## cubic Al8 Fe5 in I-43m
SOGGA11 results
remark: doubtful: it includes the strain energy of another functional's geometry
ΔH_f: -0.3 eV atom⁻¹

## orthorhombic Au3 Hg1 Pt4 Zr1 in Fmm2
r²SCAN-L results
remark: doubtful: it includes the strain energy of another functional's geometry
ΔH_f: -0.2 eV atom⁻¹

## orthorhombic Al1 Au4 Pd1 in Amm2
N12 results
remark: doubtful: it includes the strain energy of another functional's geometry
ΔH_f: -0.2 eV atom⁻¹

## CaZnIn4 in Cmcm
LDA results
remark: doubtful: it includes the strain energy of another functional's geometry
ΔH_f: -0.2 eV atom⁻¹

## orthorhombic Cd1 Hg2 S3 in Imm2
WC results
remark: doubtful: it includes the strain energy of another functional's geometry
ΔH_f: -0.4 eV atom⁻¹

## K2SBr6 in Fm-3m
WC results
ΔH_f: -0.9 eV atom⁻¹

## WAs in Cmcm
vdW-DF-C09 results
remark: doubtful: it includes the strain energy of another functional's geometry
ΔH_f: 0.2 eV atom⁻¹

## orthorhombic Rh2 W1 in Pnma
PET-OMAD-S (machine-learned potential) results
ΔH_f: -0.3 eV atom⁻¹

## SbAsTe3 in Pnma
r²SCAN+D3(BJ) results
ΔH_f: -0.1 eV atom⁻¹

## tetragonal Br4 Cs2 I2 Th1 in I4/mmm
BEEF-vdW results
ΔH_f: -2.0 eV atom⁻¹

## wurtzite-derived BeSiN2
r²SCAN results
ΔH_f: -1.4 eV atom⁻¹

## rhombohedral C1 Zr3 in R-3m
r²SCAN results
ΔH_f: -0.5 eV atom⁻¹

## tetragonal Al2 Nb1 Rh1 Ru2 in P4mm
LDA results
remark: doubtful: it includes the strain energy of another functional's geometry
ΔH_f: -0.6 eV atom⁻¹

## tetragonal ordered Sc2Te0.75S0.25 in I4mm
GGA-PBEsol results
ΔH_f: -0.8 eV atom⁻¹

## orthorhombic Ag1 Cu1 O6 V2 in Immm
GGA-PBEsol results
ΔH_f: -1.7 eV atom⁻¹

## Ir4PtAl5 in P4/mmm
LDA results
remark: doubtful: it includes the strain energy of another functional's geometry
ΔH_f: -1.0 eV atom⁻¹